We ran r²SCAN on the rubidium potassium silver fluoride RbKAgF₆ (#8) and found that its F₂ release energy is 1.40 eV per molecule and its relative mass loss Δm/m0 for the first F₂ release step is 2.7 %.
When the potassium lead fluoride K₃PbF₇ (#8) is calculated with r²SCAN, the F₂ release energy is 4.49 eV per molecule and the relative mass loss Δm/m0 for the first F₂ release step is 4.2 %.
We ran r²SCAN+rVV10 on the palladium titanium fluoride PdTiF₈ (#5) and found that its F₂ release energy is 1.87 eV per molecule and its relative mass loss Δm/m0 for the first F₂ release step is 6.2 %.
We ran r²SCAN+U on the mercury cobalt fluoride HgCoF₅ (#15) and found that its F₂ release energy is 2.87 eV per molecule and its relative mass loss Δm/m0 for the first F₂ release step is 5.4 %.
When MnF4 (I41/a) is calculated with r²SCAN+U, the F₂ release energy is 2.15 eV per molecule and the relative mass loss Δm/m0 for the first F₂ release step is 14.5 %.
When the sodium palladium fluoride NaPdF₆ (#148) is calculated with r²SCAN+rVV10, the F₂ release energy is 0.36 eV per molecule and the relative mass loss Δm/m0 for the first F₂ release step is 7.8 %.
When the rubidium palladium fluoride RbPd₂F₅ (#74) is calculated with r²SCAN, the F₂ release energy is 4.23 eV per molecule and the relative mass loss Δm/m0 for the first F₂ release step is 9.7 %.
We ran r²SCAN on Cu(AsF6)F (Imma) and found that its F₂ release energy is 4.58 eV per molecule and its relative mass loss Δm/m0 for the first F₂ release step is 14.0 %.
When the potassium rhodium fluoride KRhF₆ (#148) is calculated with r²SCAN, the F₂ release energy is 2.46 eV per molecule and the relative mass loss Δm/m0 for the first F₂ release step is 11.1 %.
When the silver fluoride AgF₃ (#167) is calculated with r²SCAN, the F₂ release energy is 1.06 eV per molecule and the relative mass loss Δm/m0 for the first F₂ release step is 3.8 %.
We ran r²SCAN on F₈GePb (#12) and found that its F₂ release energy is 1.46 eV per molecule and its relative mass loss Δm/m0 for the first F₂ release step is 8.8 %.
When the lithium lead fluoride Li₂PbF₆ (#162) is calculated with r²SCAN, the F₂ release energy is 3.36 eV per molecule and the relative mass loss Δm/m0 for the first F₂ release step is 8.9 %.
We ran r²SCAN on K2AgF6 (C2/m) and found that its F₂ release energy is 1.40 eV per molecule and its relative mass loss Δm/m0 for the first F₂ release step is 6.3 %.
We ran r²SCAN on the calcium rhodium fluoride CaRhF₆ (#148) and found that its F₂ release energy is 2.80 eV per molecule and its relative mass loss Δm/m0 for the first F₂ release step is 7.4 %.
We ran r²SCAN on the barium silver fluoride BaAgF₄ (#140) and found that its F₂ release energy is 3.43 eV per molecule and its relative mass loss Δm/m0 for the first F₂ release step is 3.9 %.
When the lithium rhodium fluoride Li₂RhF₇ (#66) (species: F2) is calculated with GGA-PBE, the F₂ release energy is 1.56 eV per molecule and the relative mass loss Δm/m0 for the first F₂ release step is 7.6 %.